{"formula": "out-diffusion of hydrogen at the (100) face of molybdenum", "case": "absorbed H (up to 2.15 Å deep) to adsorbed, each in its lowest-energy site, 1.3 atoms/nm², over-barrier hopping only", "xc": "rev-vdW-DF2 + harmonic transition-state theory", "remark": "this method missed its lab check; rough, as the saddle is mainly a motion of other atoms", "log₁₀[k(200 °C)/s⁻¹]": 12.8, "log₁₀[k(300 °C)/s⁻¹]": 12.9, "log₁₀[k(400 °C)/s⁻¹]": 13.0}
{"formula": "inward diffusion of H at the Ru(10-10) surface", "case": "the most weakly bound atom of an adsorbed layer of 10.1 H atoms/nm² (7 per cell), with the others left on the surface, from its most stable site up to 2.15 Å deep to that 2.15 to 4.3 Å deep, no tunneling", "xc": "BEEF-vdW + harmonic transition-state theory on rescaled rev-vdW-DF2 geometries and vibrations", "remark": "not checked against measurements; the saddle leads to a state with another adatom moved", "log₁₀[k(200 °C)/s⁻¹]": 5.5, "log₁₀[k(300 °C)/s⁻¹]": 6.8, "log₁₀[k(400 °C)/s⁻¹]": 7.7}